crystal	symmetry	system	method	result
calcium rhodium phosphide Ca2Rh3P	R-3m	neutral rhodium vacancy, 24 atoms per supercell, pure elements as reference	PBEsol	defect formation energy 1.3 eV
In2Ga2N3As	R3m	(11-20) facet, 3.5 Å slab	r2SCAN+D3(BJ)-ATM	ionization energy 5.6 eV
Ta3NbSn2O12	P1	-	r2SCAN+D3(BJ)	calculated band gap 2.2 eV
hafnium zirconium oxide Hf2ZrO	C2	-	MACE-MPA-0 (machine-learned potential)	shear modulus (Hill average) 67.94 GPa; Young's modulus (Hill average) 179.8 GPa; highest zone-centre vibration of the computed cell 389.6 cm⁻¹; energy of mixing from Zr3O and Hf3O in the P6322 structure 2.818 meV/atom; Poisson's ratio (Hill average) 0.323; longitudinal speed of sound in a polycrystal 4.864 km/s